First-principles data

DFT (r2SCAN) predicts that Bi2Ca6BaSiO6 (Cmcm) has an average volume per atom of 20.7 Å3/atom. DD-RSH-CAM with spin-orbit coupling gives Bi2Al4O9 (Pbam) a theoretical VBM–CBM gap of 5.08 eV.